Simulation summary

With PBE+D3(BJ), we obtain for a sheet of alpha-SnO (P4/nmm) (1 layer) a mean nearest-neighbour distance of 2.241 angstrom, a thickness excluding van der Waals radii of 2.368 angstrom and a cell parameter a of 3.804 angstrom.
With DFT-PBE, we obtain for the (112̄0) facet of Al₃Ga₂P₃As₂ (#160) (4.0 Å slab) an electron affinity (EA) of 3.71 eV.
With DFT-PBEsol, we obtain for gallium aluminum oxide (GaAlO₃) (#155) a maximum zone-centre vibrational frequency of the computational cell of 699.8 cm^-1.
Calculations on Ca substituting for Cu (site 1 of 3) in Cu10Hg2Sb4S13 (I-42m) (1 in 10) with DFT-PBEsol yield a c of 11.01 angstrom, an average distance from the impurity site to the 4 nearest atoms of 2.721 angstrom and a volume change per atom of 2.690 %.